First-principles data

Calculations on one CO molecule in low-density amorphous SiO2 network (bottleneck aperture in one simulation box, ringed by 10 Si and 10 O atoms, centered 2.86 Å from the closest atom of the empty glass, 2.92 Å O-to-O closest contact) with r2SCAN+rVV10 (remark: not checked against measurements; the glass is a bond-switching model) yield a percolation barrier for permeation through the glass, measured from the free gas of -0.17 eV, a diffusion barrier (highest point on the lowest-barrier path through the glass, relative to the lowest-energy site) of 0.12 eV and a zero-point contribution to the permeation barrier of 0.02 eV.
Calculations on one HCl molecule in organosilicate glass (SiCOH) with CH3/Si = 2/3 (Si27C18O45H54 model) with r2SCAN+rVV10 (remark: not checked against measurements; the glass is a bond-switching model; in some cells one of the path's saddles is unconfirmed, so the barrier may be too low, or a lower path may be missing, or the top is approximate, as no saddle converged, or what the saddle joins is unconfirmed) yield an overall permeation barrier along the optimal minimum-energy path (MEP) through the glass, referenced to the isolated gas species (5-cell median) of 0.04 eV, an E_perm incl. ZPE (top of easiest path through the glass vs. free gas, median of 5 cells) of 0.08 eV, an energy barrier for diffusion along the easiest path through the glass (highest point minus lowest-energy site, median of 5 supercells) of 0.48 eV and a zero-point-corrected migration barrier (maximum along the most favorable pathway through the glass, referenced to the deepest site, median of 5 simulation cells) of 0.47 eV.